{"compound": "a-Si3N4 surface model with NH2 and NH terminations (areal densities of 4.3 and 4.3 nm⁻², respectively)", "system": "band of the N-H stretch of hydrogen-bonded NH bonded to two Si (2 modes per cell), simulation cell of 1.2 nm²", "method": "DFT-PBEsol", "remark": "not checked against measurements; one small patch, and a learned potential made the glass", "integrated IR absorption intensity per cell, polarised along the surface normal [km/mol]": 73}
{"compound": "clean Si(111)-2×2 with adatoms", "system": "band of the umbrella of SiH3 bonded to Si (one mode per cell) at the reacting site after the step Si2H6(g) → Si2H5* + H* (at an adatom and the nearest rest atom (bare Si and bare Si)), simulation cell of 1.5 nm²", "method": "r²SCAN+rVV10", "remark": "not checked against measurements; this method's intensities are noisy on Si and Ge, and weak ones by twofold or more; the product may have lower forms", "integrated IR absorption intensity per cell, polarised along the surface normal [km/mol]": 21}
{"compound": "amorphous SiO2 with 4.1 OH per nm²", "system": "band of the O-H stretch of hydrogen-bonded OH bonded to Hf and Si (one mode per cell) at the reacting site after the step O-H* + HfCl4 → O-HfCl3* + HCl, 1.5 nm² cell", "method": "r²SCAN+rVV10", "remark": "not checked against measurements; one small patch, and a learned potential made the glass; the product may have lower forms", "integrated IR absorption intensity per cell, polarised along the surface normal [km/mol]": 94}
{"compound": "hydroxylated α-Al2O3(0001) with a bridging OH density of 15.3 nm⁻²", "system": "band of the C-C stretch of CH bonded to two C (the higher in wavenumber of 2 such; one mode per cell) at the reacting site after the step O-H* + Hf(MeCp)2Me(OMe) → O-Hf(MeCp)2(OMe)* + CH4, simulation cell of 1.4 nm²", "method": "r²SCAN+rVV10", "remark": "not checked against measurements; the product may have lower forms", "integrated IR absorption intensity per cell, polarised along the surface normal [km/mol]": 0.1}
{"compound": "hydroxylated monoclinic HfO2(-111), with 2.3 terminal OH and 2.3 bridging OH per nm²", "system": "band of the bend of OH bonded to two Hf (the 2nd highest in wavenumber of 4 such; one mode per cell) at the reacting site after the step O-H* + SiMe3(NMe2) → O-SiMe3* + HNMe2, 1.3 nm² cell", "method": "DFT-PBEsol", "remark": "not checked against measurements; the product may have lower forms", "integrated IR absorption intensity per cell, polarised along the surface normal [km/mol]": 20}
{"compound": "Ge(100)-2×1 saturated with one OH and one H per dimer (OH groups aligned on one side of the row)", "system": "band of the Ge-O stretch of O bonded to Ge and Mo (mixed with the skeletal bend at Mo bonded to Cl and three O; one mode per cell) at the reacting site after the step O-H* + MoO2Cl2 → O-MoO2Cl* + HCl, simulation cell of 1.3 nm²", "method": "r²SCAN+rVV10", "remark": "not checked against measurements; this method's intensities are noisy on Si and Ge, and weak ones by twofold or more; the product may have lower forms", "integrated IR absorption intensity per cell, polarised along the surface normal [km/mol]": 0.7}
{"compound": "AlN(10-10) slab with a single H adsorbed on every top-layer N and a single NH2 on every top-layer Al", "system": "band of the symmetric N-H stretch of weakly hydrogen-bonded NH2 bonded to Al and Hf (one mode per cell) at the reacting site after the step N-H* + Hf(NEtMe)4 → N-Hf(NEtMe)3* + HNEtMe, simulation cell of 0.9 nm²", "method": "r²SCAN+rVV10", "remark": "not checked against measurements; noisy force constants; the product may have lower forms", "integrated IR absorption intensity per cell, polarised along the surface normal [km/mol]": 1.2}